First-principles data

Formula	Symmetry	Method	Remark	Formation energy per atom [eV per atom]
orthorhombic YIn$_{2}$GaN$_{4}$	Pmm2, no. 25	LDA	doubtful: it includes the strain energy of another functional's geometry	-0.54
orthorhombic WTeO$_{3}$Se$_{3}$	Cmm2, no. 35	PBE	doubtful: it includes the strain energy of another functional's geometry	-0.53
ScBN2	R-3m	PET-OMat-S (machine-learned potential)	-	-0.29
Ni3Sn2Sb2	C2/m	PBE	-	-0.18